DFT results

Q: What does rev-vdW-DF2 give for H atom transfer from adsorbed AlHBr to the Al-terminated Al$_3$Ta(110) surface, leaving AlBr*?
A: The length of the breaking Al-H bond in the transition state is 2.34 Å, the ν‡ (magnitude of the imaginary frequency, fixed slab) is 43 cm-1, the Bader charge on the adsorbate in the transition state (net) is -0.72 e and the ZPE correction to the forward barrier is -0.06 eV.